At the r²SCAN level, an O atom (of a hydroxyl; neighbours Zn at 2.06 Å (which has 4 O), In at 2.19 Å (6 O); H at 0.995 Å; 1.0 Å from the defect) at interstitial H (charge -1; as a hydroxyl; nearest metals Zn at 2.4 Å, In at 2.8 Å, In at 2.9 Å, In at 3.0 Å and In at 3.1 Å) in amorphous In-Zn oxide (In:Zn = 2:1) (remark: not checked against measurements; a learned potential made the glass; metals trap two of the electrons, and in HSE06 such forms are almost never as stable as charge +1; without the cell's charged background, about 0.2 eV higher per unit of positive charge; with the core hole its sign may differ) shows an O 1s BE shift (initial state only) vs. mean O BE of the defect-free film of 0.54 eV and an O 1s binding energy shift in the initial-state approximation, relative to the same atom without the defect of 0.95 eV. According to rev-vdW-DF2, the band of the W-Cl stretch of Cl bonded to W (one mode per cell) at the reacting site after the step WCl5 → WCl4* + Cl* on Rh(111) (clean) (1.0 nm² cell) (remark: not checked against measurements; the product may have lower forms) has an IR intensity per cell with the field normal to the surface of 16 km/mol. According to r2SCAN+rVV10, the band of the symmetric C-H stretch of CH3 bonded to O (one mode per cell) at the reacting site after the step O-H* + SiMe3(OMe) → O-SiMe2(OMe)* + CH4 on OH-terminated amorphous SiO$_2$ (4.1 OH nm⁻²) (1.5 nm² cell) (remark: such values missed their lab check in r2SCAN+rVV10; one small patch, and a learned potential made the glass; the product may have lower forms) has a harmonic frequency of 3009 cm⁻¹, an anharmonic wavenumber ν̃_anh (Morse approximation) of 2880 cm⁻¹ and a harmonic wavenumber with deuterium substituted for hydrogen of 2154 cm⁻¹. At the r2SCAN+rVV10 level, the etch step (*Ge)2(*GeH)Ge(OH) + H2O(g) → (*Ge)(*GeH)Ge(OH)2 + *GeH (H2O breaking the Ge-Ge back bond) on Ge(100)-(2×1), with one H on each dimer atom (1.28 nm² cell) (remark: its k-points omit Γ, so the gap may be too wide) shows a theoretical thin-slab energy gap before the reaction step, taking surface states into account of 1.39 eV, a theoretical electronic gap of the thin slab model at the TS geometry, counting surface states of 1.26 eV and a theoretical E$_g$ of the thin slab with adsorbed products, surface states included of 1.42 eV. At the optB86b-vdW on r2SCAN geometries level, $\mathrm{Cd_{C}}$ in CTi in Fm$\bar{3}$m (rich limits set by the pure elements or spontaneous vacancies, ignoring other compounds) (remark: not checked against measurements) shows a dissolution energy of Cd from bulk Cd (Ti-rich) of 4.65 eV and a dissolution energy of Cd from bulk Cd (C-rich) of 5.51 eV. According to CCSD(T)//ωB97X-D3(BJ), the gas-phase proton-transfer reaction In(NH$_2$)F$_2$ + NH$_3$ → In(NH$_2$)$_2$F + HF has a Δ$_r$H(298 K) of 35.4 kJ/mol. At the r²SCAN level, $\mathrm{Va_{Hf}}$-$\mathrm{O_{i}}$ in Al$_3$Hf in I4/mmm (D022 structure) shows a relaxation volume in a 256-site supercell of -1.0 Å³, a separation between the defect atom and its nearest Al neighbour of 1.82 Å, a d(O–vac) of 1.83 Å and a Bader charge of the O defect atom of -1.82 e. According to r²SCAN, a Zn atom (bonded to 4 O; 3.67 Å from the defect) at an O vacancy holding one H (charge +1; as H on metal; the missing O was bonded to 1 In, 1 Ga and 2 Zn; nearest metals Zn at 1.8 Å, Zn at 1.9 Å, In at 2.2 Å, Ga at 2.3 Å and Zn at 3.4 Å) in In-Ga-Zn oxide (amorphous, 2:1:3 metal atomic ratio) (remark: not checked against measurements; a learned potential made the glass; without the cell's charged background, about 0.2 eV higher per unit of positive charge; with the core hole its sign may differ) has a Zn 1s BE shift (initial state only) vs. mean Zn BE of the defect-free film of 0.00 eV and a Zn 1s binding energy shift in the initial-state approximation, relative to the same atom without the defect of 0.09 eV. According to a collision-limit estimate on CCSD(T)//PBE0-D3(BJ), the gas-phase reaction WOF4(NCMe) → WOF4 + MeCN (NCMe: acetonitrile) (remark: not checked against measurements) has a log10 of an upper bound on the high-pressure rate constant in s⁻¹ at 200 °C of 8.7, a log10 of an upper bound on the high-pressure rate constant in s⁻¹ at 300 °C of 10.2 and a log10 of an upper bound on the high-pressure rate constant in s⁻¹ at 400 °C of 11.3. According to transition-state theory on RPBE//r2SCAN+rVV10, the reaction SiF4(g) → SiF3* + F* (dissociative adsorption) at the two atoms of one dimer (bare Si and bare Si) on 3C-SiC(001)-2x1, H-covered except at the site (1.52 nm² cell) (remark: r2SCAN+rVV10 missed its lab check on barriers) has a base-10 logarithm of the per-site rate (s⁻¹, per free site) of barrier crossing from the gas at 1 Torr and 1100 °C of 0.1, a base-10 logarithm of the per-site rate (s⁻¹, per free site) of barrier crossing from the gas at 1 Torr and 1350 °C of 0.5 and a base-10 logarithm of the per-site rate (s⁻¹, per free site) of barrier crossing from the gas at 1 Torr and 1600 °C of 0.9. At the rev-vdW-DF2 with HSE06 band edges level, $\mathrm{Zn_{i}}$ in orthorhombic Sb$_2$Se$_3$ in Pnma (with the pure elements as reservoirs) (remark: a lower state may be missing; not checked against measurements) shows a formation energy with the Fermi level at midgap of -0.31 eV and a most stable charge state with the Fermi level at midgap of 2 e. According to HSE06, Nb on Hf's site next to interstitial N in monoclinic HfO2 in P21/c (charge -1, spin 1/2, about C1 symmetry, nucleus: O with 1 N at 1.43 Å, 1 Nb at 2.00 Å and 3 Hf at 2.44 to 2.86 Å, part of the defect, 2.0 Å from the atom with the most spin) (remark: this charge is never the stable one) has an isotropic ¹⁷O HFCC of 1.06 MHz, an anisotropic ¹⁷O hyperfine coupling constant b (A∥ = a + 2b) of 2.56 MHz, a quadrupolar coupling constant χ of oxygen-17 of -11.7 MHz, a quadrupolar asymmetry parameter η$_Q$ of 0.36, an integrated spin magnetization in the atom's Voronoi volume of -0.005 electrons and an atomic p spin population ρ$_p$ (PAW sphere) of -0.013 electrons. According to r2SCAN on r2SCAN+rVV10 geometries, the reaction Si-H + HCl → Si-Cl + H2 of one molecule with one Si-H bond in amorphous SiCN:H with a hydrogen content of 21 at.% (simulation cell Si$_{46}$N$_{32}$C$_{26}$H$_{28}$) (at one 1.49 Å bond picked as typical, with the attacked Si bonded to 1 H, 1 N and 2 C, and the leaving H to 1 Si) (remark: barely checked against measurements; the glass is a bond-switching model; other bonds change too; this glass's gap and easiest reactions may be those of defects; probably about 0.2 eV too low, to judge by coupled cluster on molecules) has an E(TS) − E(free molecule) − E(empty glass) of 1.60 eV and a barrier to reaction from the molecule's energetically most favourable state beside the bond of 0.54 eV. According to PBE0-D3(BJ) on r2SCAN+rVV10 geometries, the reaction Si-H + NH3 → Si-NH2 + H2 of one molecule with one Si-H bond in hydrogenated amorphous silicon, with 10% H (modelled as H12Si108) (lowest found in a search over such bonds) (remark: barely checked against measurements; a learned potential made the glass; some cells of the glass have a lower form; probably about 0.2 eV too low, to judge by coupled cluster on molecules) has an E(TS) − E(free molecule) − E(empty glass) of 0.54 eV. According to r²SCAN, a Ga atom (bonded to 4 O at 1.82 to 1.95 Å) in amorphous Ga-Zn oxide (Ga:Zn = 5:1) (defect-free, quenched sample 3) (remark: such values missed their lab check; a learned potential made the glass) has a ⁷¹Ga C_Q of 24.0 MHz and a η$_Q$ of 0.27. According to optB88-vdW//rev-vdW-DF2, the reaction Ti(N(CH3)2)2Cl2* + Si* → Ti(N(CH3)2)2Cl* + SiCl* on Si-terminated C54-TiSi2(111) precovered with 8.8 Si per nm² (1.82 nm² cell) (remark: the same calculation in rev-vdW-DF2 missed its lab check on clean surfaces' barriers; the search may have missed a lower arrangement of the layer; the barrier may be too low, as DFT didn't follow the whole path; it binds differently on the clean surface; the clean surface's cell may differ in width) has a transition-state destabilisation relative to the clean surface, both energies referenced to the gas (positive = less stable) of 0.16 eV.